Q: What does LAK give for trigonal CaSr$_{2}$P$_{2}$ (P3m1, No. 156)?
A: The crystal density is 2.99 g cm⁻³ and the energy above the convex hull of competing phases is 30 meV per atom.

Q: What does r²SCAN+rVV10 give for αII-vanadyl phosphate?
A: The crystal density is 3.41 g cm⁻³, the energy above the convex hull of competing phases is 21 meV per atom and the cohesive energy is 5.70 eV/atom.